First-principles data

formula  space group  method  remark  mixing energy relative to Co3ZnF8 and Mn3ZnF8 in the P2/m structure [meV/atom]
Mn2CoZnF8  P2/m  PBEsol  doubtful: it includes the strain energy of another functional's geometry  5.029